Simulation summary

When the band of the umbrella of SnH3 bonded to Si (one mode per cell) at the reacting site after the step SnH4(g) → SnH3* + H* (at an adatom and the nearest rest atom (bare Si and bare Si)) on clean Si(111)-2×2 with adatoms (1.5 nm² cell) is calculated with PBEsol (remark: the product may have lower forms), the vibrational frequency in the harmonic approximation is 618 cm-1.
When the aqueous conversion of [Ga(NO3)(OH)(H2O)4]⁺ (octahedral, singlet, ligand bound by 1 O) to [Ga(NO3)(OH)(H2O)3]⁺ (octahedral, singlet, ligand bound by 2 O) (balanced by liquid water; ligand, in any protonation state: nitrate) is calculated with PBE0-D3(BJ)/SMD//B3LYP-D4 with no outer waters (remark: not checked against measurements), the standard ΔG at 25 °C is 1.8 kJ/mol.
We ran HSE06 on fluorine incorporated in place of oxygen in an amorphous oxide of In, Ga and Zn in the atomic ratio 2:1:3 (at an O site originally bonded to Ga at 1.86 Å, Zn at 1.99 Å, Zn at 2.07 Å, In at 2.24 Å) (remark: a learned potential made the glass; not checked against measurements; one site in one model) and found that its incorporation energy of ½F₂ into the O vacancy (initial charge 0, final charge +1, Fermi energy at the CBM, negative if exothermic) is -3.42 eV.
When single Pt atom on free-standing ML 1T-HfSe₂ with a top-bottom Se vacancy pair at the shortest possible separation (where it lands) is calculated with r²SCAN+rVV10, the q_Bader(Pt) is -1.04 e, the Hirshfeld spin moment of Pt is 0.00 Bohr magnetons, the total spin moment M_tot is 0 Bohr magnetons and the nearest-neighbor Pt–Hf distance is 2.62 Å.
When an O atom (bonded to 3 In; 2.87 Å from the defect) at an O vacancy holding two H (charge 0; as two H on metals; the missing O was bonded to 1 In and 2 Ga; nearest metals Ga at 1.8 Å, In at 2.2 Å, Ga at 2.5 Å, Ga at 2.9 Å and Ga at 3.5 Å) in amorphous In-Ga oxide (In:Ga = 3:1) is calculated with r²SCAN (remark: such values missed their lab check; a learned potential made the glass), the oxygen-17 quadrupolar coupling C_Q is 4.97 MHz and the electric field gradient asymmetry parameter is 0.22.
When N/1H-WS₂ (one N atom, pristine free-standing monolayer) is calculated with rev-vdW-DF2 on r²SCAN+rVV10 geometries (remark: r2SCAN+rVV10 missed the one such barrier measured; bonds of the sheet break open; the atom probably desorbs more easily than it passes; a lower state that displaces an atom of the sheet isn't counted; partly strain, at r2SCAN+rVV10's lattice constant), the barrier to pass through the sheet from its deepest site is 1.45 eV.
When the gas-phase reaction ZnBr2 → ZnBr + Br is calculated with ωB97M-V//PBE0-D3(BJ), the bond dissociation enthalpy at 298 K is 365.8 kJ/mol, the reaction Gibbs free energy at 298 K and 1 bar is 325 kJ/mol, the reaction Gibbs free energy at 500 K and 1 bar is 296 kJ/mol and the reaction Gibbs free energy at 700 K and 1 bar is 268 kJ/mol.
We ran LDA on O-deficient, Y-doped monoclinic Hf₀.₅Zr₀.₅O₂ (P21/c), 6.25% of cation sites holding Y and 1.56% of O sites empty for charge neutrality (clamped to the polar phase's (001) plane at +3% biaxial strain, in its own lowest orientation, one quasi-random Hf15Zr15Y2O63 cell) (remark: not checked against measurements) and found that its direction-averaged clamped-strain static permittivity is 18.4, its static permittivity normal to the film at fixed strain, with its long axis in the film's plane and its twofold axis in the film's plane is 20.1, its ⟨ε∞⟩ is 5.02, its smallest principal value of εr^S (static) is 16.0, its ε2^S (static, ε1^S ≤ ε2^S ≤ ε3^S, principal values) is 19.0 and its largest eigenvalue of the static dielectric tensor at fixed strain is 20.1.
We ran HSE06 + transition-state theory with a kT/h prefactor on a near-interface N dangling bond back-bonded to two Si for Si₃N₄ on polar Al₀.₂₅Ga₀.₇₅N faces (3.3 Å into the amorphous Si3N4 from interface 2, the N face, (000-1), of Al0.25Ga0.75N against Si3N4, total charge +1, reaction: N-H + H on an anion → bare N + H2) (remark: one path at one site in one model; the bonds that change differ from those named; an end point may not be fully relaxed; more than one step, with one saddle converged; a lower spin state wasn't relaxed; not checked against measurements) and found that its log10(kf/s⁻¹) with zero-point energy correction at 125 °C is -37.8 and its log10(kf/s⁻¹) with zero-point energy correction at 400 °C is -16.9.
When the aqueous equilibrium [Fe(H2O)6]³⁺ + C3H5NO2S²⁻ ⇌ [Fe(C3H5NO2S)(H2O)3]⁺ + 3 H2O (ligand, in any protonation state: L-cysteinate) is calculated with r²SCAN-D4/SMD//B3LYP-D4 with 12 explicit outer waters (remark: the same calculation in ωB97M-V/SMD missed its lab check; the method's mean absolute error on like measurements is 1.9 log units; a ligand is largely a radical, so the oxidation state is only formal), the log stability constant (log₁₀ K) at 25 °C is 18.8.
We ran r²SCAN on an O atom (bonded to 2 In and 2 Zn; 2.88 Å from the defect) at interstitial H (charge -1; as H on metal; nearest metals Zn at 1.6 Å, In at 2.0 Å, Zn at 2.3 Å, Zn at 2.8 Å and In at 3.3 Å) in amorphous indium zinc oxide with an atomic In:Zn ratio of 1:2 (remark: such values missed their lab check; a learned potential made the glass; usually not the lowest form at this charge) and found that its oxygen-17 quadrupolar coupling C_Q is 4.05 MHz and its electric field gradient asymmetry parameter is 0.08.
When an O atom (bonded to 2 In and 1 Ga; to 3 In and 1 Ga without the defect; 3.76 Å from the defect) at interstitial H (charge +1; as a hydroxyl; nearest metals Ga at 2.4 Å, In at 2.7 Å, Ga at 2.8 Å, In at 2.9 Å and In at 3.1 Å) in amorphous indium gallium oxide with an atomic In:Ga ratio of 1:1 is calculated with LAK on r²SCAN geometries (remark: such values missed their lab check; a learned potential made the glass; includes a lasting rearrangement of the glass), the oxygen-17 quadrupolar coupling C_Q is -2.83 MHz.
We ran rev-vdW-DF2 on O on N's site beside a vacancy of N in free-standing monolayer h-BN and found that its charge state with the lowest formation energy at midgap EF is 0.00 e.
We ran r²SCAN-D4//ωB97X-D3(BJ) on gaseous PbH3 (name: lead trihydride) (remark: not checked against measurements) and found that its IE_v is 8.44 eV, its adiabatic ionisation energy is 7.57 eV, its VEA is 1.51 eV, its electron affinity E(optimized neutral) − E(optimized anion) is 2.16 eV and its VDE of the anion is 2.56 eV.
We ran LAK on r²SCAN geometries on a Ga atom (bonded to 4 O; 3.29 Å from the defect) at an O vacancy (charge 0; the missing O was bonded to 1 In and 2 Zn; nearest metals In at 1.7 Å, Zn at 1.7 Å, Zn at 2.9 Å, Ga at 3.1 Å and Ga at 3.3 Å) in InGaZnO₄ (amorphous, low density, 5.24 g/cm³) (remark: such values missed their lab check; a learned potential made the glass) and found that its C_Q(⁷¹Ga) is -9.7 MHz.
We ran ωB97M-V//r²SCAN+rVV10 on the reaction O-H* + HfCl4 → O-HfCl3* + HCl (first ligand exchange) on hydroxylated m-HfO₂(1̄11) with 2.3 terminal and 2.3 bridging OH groups per nm² (1.31 nm² cell) (remark: r2SCAN+rVV10 missed its lab check on barriers; a lower path may exist) and found that its apparent activation energy (TS relative to the separated reactants) is -1.97 eV and its reverse barrier relative to an intermediate state is 1.28 eV.